Simulation summary

When Cd3HgTe4 (P-43m) is calculated with PET-MAD-S 1.6 (machine-learned potential), the shear modulus (Hill average) is 8.12 GPa, the Young's modulus (Hill average) is 22.70 GPa, the energy of mixing from CdTe and HgTe in the F-43m structure is 1.209 meV/atom, the Poisson's ratio (Hill average) is 0.399, the longitudinal speed of sound in a polycrystal is 2.794 km/s and the transverse speed of sound in a polycrystal is 1.147 km/s. When HgCdTe2 (I-42d) is calculated with MACE-MPA-0 (machine-learned potential), the shear modulus (Hill average) is 13.14 GPa, the Young's modulus (Hill average) is 35.04 GPa, the elastic constant C11 is 45.05 GPa, the elastic constant C12 is 29.91 GPa, the elastic constant C13 is 29.97 GPa and the elastic constant C33 is 44.86 GPa. We ran EAM (force field) on CoNiAl (P3m1) and found that its shear modulus (Hill average) is 69.42 GPa, its Young's modulus (Hill average) is 185.3 GPa, its elastic constant C11 is 317.4 GPa, its elastic constant C12 is 148.8 GPa, its elastic constant C13 is 107.6 GPa and its elastic constant C33 is 318.1 GPa. When GeSc2SeS3 (Imm2) is calculated with PET-OMAD-S (machine-learned potential), the shear modulus (Hill average) is 39.29 GPa, the Young's modulus (Hill average) is 97.99 GPa, the highest zone-centre vibration of the computed cell is 306.7 cm⁻¹, the energy of mixing from GeSc2Se4 and GeSc2S4 in the I-4m2 structure is 19.84 meV/atom, the Poisson's ratio (Hill average) is 0.247 and the longitudinal speed of sound in a polycrystal is 5.483 km/s. When AlGaAs2 (Cm) is calculated with GFN1-xTB (tight binding), the shear modulus (Hill average) is 29.58 GPa, the Young's modulus (Hill average) is 76.46 GPa and the energy of mixing from GaAs and AlAs in the P63mc structure is -29.2 meV/atom. We ran MACE-MPA-0+D3(BJ) (machine-learned potential) on sodium metatantalate (R-3) and found that its shear modulus (Hill average) is 44.70 GPa, its Young's modulus (Hill average) is 114.0 GPa, its elastic constant C11 is 207.0 GPa, its elastic constant C12 is 91.41 GPa, its elastic constant C13 is 30.76 GPa and its elastic constant C33 is 105.8 GPa. When In4AlAs5 (I-4m2) is calculated with PET-OMat-S+D3(BJ) (machine-learned potential), the shear modulus (Hill average) is 27.36 GPa, the Young's modulus (Hill average) is 70.71 GPa, the elastic constant C11 is 99.18 GPa, the elastic constant C12 is 25.68 GPa, the elastic constant C13 is 45.18 GPa and the elastic constant C33 is 80.27 GPa. When Cd4TeSe3 (P-43m) is calculated with SevenNet-l3i5 (machine-learned potential), the shear modulus (Hill average) is 12.86 GPa, the Young's modulus (Hill average) is 34.93 GPa, the energy of mixing from CdTe and CdSe in the F-43m structure is 9.329 meV/atom, the Poisson's ratio (Hill average) is 0.358, the longitudinal speed of sound in a polycrystal is 3.284 km/s and the transverse speed of sound in a polycrystal is 1.546 km/s. We ran PET-OMat-S+D3(BJ) (machine-learned potential) on Bi3SbI12 (R3) and found that its shear modulus (Hill average) is 6.89 GPa, its Young's modulus (Hill average) is 17.07 GPa, its highest zone-centre vibration of the computed cell is 160.1 cm⁻¹ and its energy of mixing from BiI3 and SbI3 in the R-3 structure is 0.465 meV/atom. We ran PET-OMat-S+D3(BJ) (machine-learned potential) on MoSeTe (P6_3mc) and found that its shear modulus (Hill average) is 36.22 GPa, its Young's modulus (Hill average) is 89.56 GPa, its elastic constant C11 is 162.2 GPa, its elastic constant C12 is 34.20 GPa, its elastic constant C13 is 17.03 GPa and its elastic constant C33 is 81.53 GPa. We ran Stillinger-Weber (force field) on Zn4TeSe3 (P-43m) and found that its shear modulus (Hill average) is 32.85 GPa, its Young's modulus (Hill average) is 85.57 GPa, its highest zone-centre vibration of the computed cell is 323.4 cm⁻¹ and its energy of mixing from ZnSe and ZnTe in the F-43m structure is 17.43 meV/atom. We ran PET-MAD-S 1.6 (machine-learned potential) on Ta2VB6 (R-3m) and found that its shear modulus (Hill average) is 219.9 GPa, its Young's modulus (Hill average) is 504.5 GPa, its highest zone-centre vibration of the computed cell is 877.6 cm⁻¹, its energy of mixing from VB2 and TaB2 in the P6/mmm structure is 8.054 meV/atom, its Poisson's ratio (Hill average) is 0.147 and its longitudinal speed of sound in a polycrystal is 7.243 km/s. We ran PET-OMat-S+D3(BJ) (machine-learned potential) on Mo4S2Se5Te (P3m1) and found that its shear modulus (Hill average) is 35.35 GPa, its Young's modulus (Hill average) is 88.29 GPa, its elastic constant C11 is 177.6 GPa, its elastic constant C12 is 52.32 GPa, its elastic constant C13 is 17.68 GPa and its elastic constant C33 is 67.49 GPa. We ran PBE+D3 on Cs3RbCl2Br2 (I4/mmm) and found that its shear modulus (Hill average) is 5.44 GPa, its Young's modulus (Hill average) is 13.95 GPa, its highest zone-centre vibration of the computed cell is 91.44 cm⁻¹, its energy of mixing from Cs2ClBr and Rb2ClBr in the P4/mmm structure is 3.636 meV/atom, its Poisson's ratio (Hill average) is 0.281 and its longitudinal speed of sound in a polycrystal is 2.382 km/s. We ran SevenNet-l3i5 (machine-learned potential) on Al7P4As3 (R3m) and found that its shear modulus (Hill average) is 36.55 GPa, its Young's modulus (Hill average) is 94.96 GPa, its elastic constant C11 is 139.5 GPa, its elastic constant C12 is 57.09 GPa, its elastic constant C13 is 43.98 GPa and its elastic constant C33 is 140.4 GPa. We ran GFN1-xTB (tight binding) on Al5SbPAs3 (Cm) and found that its shear modulus (Hill average) is 27.88 GPa, its Young's modulus (Hill average) is 73.65 GPa, its highest zone-centre vibration of the computed cell is 406.9 cm⁻¹, its Poisson's ratio (Hill average) is 0.321, its Vickers hardness (empirical estimate) is 4.209 GPa and its longitudinal speed of sound in a polycrystal is 5.251 km/s.